[RPBE] AsPtSr (P6_3/mmc, #194), (11-20) surface plane, 8.4 Å thin film (remark: doubtful: it includes the strain energy of another functional's geometry): surface energy = 0.8 J/m²
[optB86b-vdW] O4Sn3 (P4_2/mbc, #135) (remark: doubtful: it includes the strain energy of another functional's geometry): formation energy = -1.7 eV per atom
[HSE06@PBE] ordered In0.25Al0.75N (P3m1, #156), (11-20) surface plane, 4.8 Å thin film: electron affinity = 3.8 eV
[LAK] 1T-HfSe2 (P-3m1, #164), 2D sheet, 2 monolayers: ionization potential = 5.8 eV
[r2SCAN+D4] In2Ga6Te2SbSe5 (Cm), far pair (remark: doubtful: it includes the strain energy of another functional's geometry): interaction energy of the pair (negative for attraction) = 0.496 eV
[optB88-vdW] brookite O2Ti, (010) surface plane, 4.6 Å thin film: ionization potential = 8.2 eV [experiment: O2Ti (anatase, I41/amd): ionisation energy 7.3 eV (valence band maximum relative to vacuum)]
[DFT-LDA] As3Ca (C2/m, #12) (remark: doubtful: it includes the strain energy of another functional's geometry): formation energy = -0.6 eV per atom
[SevenNet-l3i5 (machine-learned potential)] FeSb2 (Pnnm, #58): formation energy = -0.1 eV per atom [experiment: formation enthalpy -15.1 kJ/mol (298 K)]
[HSE06@PBE] Cd2ZnSTe2 (P3m1), (11-20) surface, 8.6 Å film: calculated band gap = 2.3 eV
[DFT (PBE)] Fe4Ni (C2/m), (100) surface, 11.6 Å film: surface energy = 2.6 J/m²
[rVV10] ordered InSe0.5S0.5 (R3m, #160), 2D sheet, 1L nanosheet (remark: doubtful): ionization potential = 6.4 eV
[MACE-MPA-0 (machine-learned potential)] AsGaIn2Sb2 (P3m1, #156): bulk modulus = 46 GPa
[DFT (PBE)] δ-AuSn (P6_3/mmc, #194), (10-10) surface plane, 11.3 Å thin film: density of states within about 0.2 eV of the Fermi level = 0.537 states/eV per atom
[r2SCAN meta-GGA] B2 AgCd, (110) surface plane, 7.0 Å thin film (remark: doubtful): density of states within about 0.2 eV of the Fermi level = 0.351 states/eV per atom
[DFT (PBEsol)] AlCu (P-1, #2), neutral missing aluminum atom (next to 3 Al and 8 Cu), 30-atom simulation cell, Al-rich chemical potentials (remark: doubtful: it includes the strain energy of another functional's geometry): formation energy = 2.2 eV
[SevenNet-l3i5 (machine-learned potential)] Gd4Lu3O12Sc (P-1, #2): formation energy = -3.5 eV per atom